DFT results

Compound, System, Functional, Remark, Ligand-uptake reaction energy [eV]
α-AlF₃(011̄2) carrying one AlF₃ adspecies, "reaction AlH* + F* + H2(g) → AlH2* + HF(g) at the added Al atom (originally bonded to 5 F), 1.92 nm² supercell", ωB97M-V//r²SCAN+rVV10, not checked against measurements; a state may be metastable, 2.24
fluorinated α-Al₂O₃(0001) with 10.2 F/nm², "reaction Al* + F* + Ga(NMe2)3(g) → Al(NMe2)* + GaF(NMe2)2(g) at a top Al atom (originally bonded to 3 F and 3 O), reconstructed surface, 1.37 nm² cell", HSE06-D3(BJ)//r²SCAN+rVV10, "not checked against measurements; the starting site has a lower form; the surface has many rebuilt forms, and lower ones may exist", -0.76
amorphous HfO₂ with 6.7 F/nm², "reaction Hf(py)* + pyridine(g) → Hf(py)2* (py = pyridine) at a top Hf atom (originally bonded to 5 F and 1 O), 1.19 nm² supercell", rev-vdW-DF2//r²SCAN+rVV10, "not checked against measurements; a state may be metastable; one patch of a glass that a learned potential made; the surface is metastable, as it has a lower form", -1.10